{"formula": "cubic copper antimonide (Cu3Sb)", "sg": "Fm-3m", "xc": "r2SCAN", "magnetic moment [μB/atom]": 0.00}
{"formula": "MnAlO3", "sg": "P-1", "xc": "r²SCAN+U", "magnetic moment [μB/atom]": 0.00}